DFT results

* ZrTi3S7Se (space group P3m1): vdW-DF3-opt1 formation energy -1.50 eV per atom
* cubic Ta$_3$ZrC$_4$ (space group Pm-3m, cubic): PBEsol formation energy -0.75 eV per atom
* tetragonal CoFe$_2$Mn (space group I4/mmm, tetragonal): OFR2 density of states within about 0.2 eV of the Fermi level 1.211 states/eV per atom, mean Fermi velocity 2.896 10⁵ m/s, spin polarisation near the Fermi level 9.36 %, largest spin moment on one atom 1.738 μB
* YSc2In3Se6 (space group C2/m): r2SCAN (remark: doubtful) electron effective mass 0.78 electron masses